Computed values

PET-MAD-S 1.6 (machine-learned potential) run on YScAlN3 (yttrium scandium aluminum nitride) (P3m1, no. 156) finished: isotropic shear modulus μ (Hill approximation) = 121.6 GPa, polycrystalline Young's modulus (Hill) = 300.3 GPa, elastic constant C11 = 355.9 GPa, elastic constant C12 = 123.8 GPa, elastic constant C13 = 78.93 GPa, elastic constant C33 = 422.6 GPa
PBEsol run on Hf3TiO8 (hafnium titanium oxide) (Immm, no. 71), -3% [100] uniaxial strain (remark: doubtful) finished: energy relative to the unstrained structure = 13.90 meV per atom
PBE+D3(BJ) run on alpha-AlCaF5, +1.5% [001]/[010] shear strain (remark: doubtful) finished: directionally averaged hole effective mass (harmonic mean) = 5.091 m_0
HSE06@PBE run on CdMgSSe (P3m1, no. 156), -0.8% isotropic strain within the (10-10) plane finished: calculated minimum direct band gap = 2.213 eV
rev-vdW-DF2 run on Fe2PCl (P4mm) finished: cell volume per atom = 16.7 Å^3/atom
PET-MAD-S 1.6+D3(BJ) (machine-learned potential) run on BiSbSeTe2 (Cm, no. 8) finished: cell volume per atom = 31.8 Å^3/atom
PET-OMAD-S (machine-learned potential) run on Sc4AlInN6 (scandium aluminum indium nitride) (C2, no. 5) finished: cell volume per atom = 10.9 Å^3/atom
PET-OMAD-S+D3(BJ) (machine-learned potential) run on KF (Fm-3m), +2% uniaxial strain along [001] finished: energy relative to the unstrained structure = 1.574 meV per atom, uniaxial stress (tension positive) = 1.349 GPa
SevenNet-0 (machine-learned potential) run on CuAu-ordered Ga2PAs (P-4m2, no. 115), -3% isotropic strain within the (001) plane finished: softest optical mode frequency at q = 0 (negative if unstable) = 98.52 cm⁻¹
PET-OMat-S (machine-learned potential) run on Pt2Co2SiGe (P3m1, no. 156) finished: ΔHf = -0.30 eV atom⁻¹
optB88-vdW run on ScLuCaTe2Se2 (P2/m, no. 10) finished: effective mass of electrons = 0.38 m_0
PET-OMat-S (machine-learned potential) run on W7Nb (P-4m2), +1.6% uniaxial strain along [100], other dimensions held finished: energy relative to the unstrained structure = 6.628 meV per atom, uniaxial stress (tension positive) = 7.591 GPa